* a-InGaZnO<sub>4</sub> model prepared by cooling at 270 K/ps, Zn atom (bonded to 4 O; 3.17 Å from the defect) at an O vacancy (charge 0; the missing O was bonded to 2 In and 2 Zn; nearest metals Zn at 1.7 Å, In at 1.9 Å, In at 2.1 Å, Zn at 2.6 Å and Zn at 3.2 Å): r²SCAN (remark: such values missed their lab check; a learned potential made the glass) ⁶⁷Zn NMR quadrupolar coupling parameter C_Q 32.4 MHz, EFG asymmetry parameter η 0.88